First-principles data

reaction RhH(PF3)4(g) + 9/4 O2(g) → Rh(s) + 4 POF3(g) + 1/2 H2O(g)
functional: rev-vdW-DF2
remark: this method missed its lab check, putting depositions too far uphill
electronic energy of reaction: -10.40 eV
reaction free energy at 200 °C with each gas at 1 bar: -10.94 eV
reaction free energy at 300 °C with each gas at 1 bar: -11.07 eV
reaction free energy at 400 °C with each gas at 1 bar: -11.18 eV

reaction 7 Al(C2H5)3(g) + TiF4(g) → Al3Ti(s) + 4 Al(C2H5)2F(g) + 13 C2H4(g) + 13/2 H2(g)
functional: RPBE//rev-vdW-DF2
remark: this method missed its lab check, putting depositions too far uphill
electronic energy of reaction: 8.68 eV
reaction free energy at 200 °C with each gas at 1 bar: -2.72 eV
reaction free energy at 300 °C with each gas at 1 bar: -4.72 eV
reaction free energy at 400 °C with each gas at 1 bar: -6.71 eV